| Formula | Symmetry | Functional | Result |
|---|---|---|---|
| CuTaSe2 | Pnnm | r2SCAN+rVV10 | formation energy from the elements -0.61 eV/atom |
| SrCaCuO2I2 | I4mm | r2SCAN+U+rVV10 | total magnetic moment per atom 0.00 μB per atom |